First-principles data

With r2SCAN+rVV10, we obtain for C6H10CuN8O6 in P-1 a zz component of the Cu electric-field-gradient tensor in its principal axis system of 2.25 ×10²¹ V/m², a copper electric field gradient (EFG) asymmetry parameter of 0.40, a modulus of the copper nuclear quadrupole coupling e²Qq/h of 12.0 MHz and a frequency of the uppermost Cu NQR line of 6.15 MHz.
With r²SCAN, we obtain for Ba2PdCmO6 in Fm-3m a lightness in the CIE L*a*b* color space of 41, a CIE a* of 5, a b* (CIELAB color) of -15 and a metric chroma C*_ab of 16.
Calculations on C10H18P2Sn in C2/c with r2SCAN+rVV10 yield a m_e* of 0.73 m_0.
With r²SCAN, we obtain for MgTl2F4 in I4/mmm a m_e* of 0.45 m_0.
With r²SCAN, we obtain for Ir7V3 in C2/m a R(450 nm) of 68 %, a R(550 nm) of 66 %, a R(633 nm) of 66 % and a R(650 nm) of 66 %.
Calculations on Ti6Si2S in P-62m with r²SCAN yield an elastic constant C11 of 262 GPa, an elastic constant C12 of 93.1 GPa, an elastic constant C13 of 124 GPa, an elastic constant C33 of 190 GPa and an elastic constant C44 of 105 GPa.
With r2SCAN + spin-orbit coupling, we obtain for Co2Cu in P-3m1 a local orbital moment on Co for spin quantisation along the c axis of 0.075 Bohr magnetons and a Co orbital magnetic moment (spin quantization axis along a) of 0.074 Bohr magnetons.
With r²SCAN, we obtain for Cu17Ca2 in R-3m an ε″ (interband, 3 eV) of 9.2 and an ε″ (interband, 5 eV) of 4.3.
Calculations on ScY2LaSe4 in P2/m with r²SCAN yield a zz component of the La electric-field-gradient tensor in its principal axis system of -1.33 ×10²¹ V/m², a lanthanum electric field gradient (EFG) asymmetry parameter of 0.39, a modulus of the lanthanum nuclear quadrupole coupling e²Qq/h of 6.62 MHz, a frequency of the uppermost La NQR line of 1.40 MHz, a zz component of the Sc electric-field-gradient tensor in its principal axis system of -0.21 ×10²¹ V/m² and a scandium electric field gradient (EFG) asymmetry parameter of 0.34.
With r²SCAN, we obtain for CrMoY2C3 in Cm an elastic constant C46 of 17.6 GPa.
Calculations on SnGe in F-43m with r²SCAN yield an ε″ (interband, 3 eV) of 17 and an ε″ (interband, 5 eV) of 12.
Calculations on Ni6MnGe in P4/mmm with r²SCAN yield an ε″ (interband, 3 eV) of 13 and an ε″ (interband, 5 eV) of 7.5.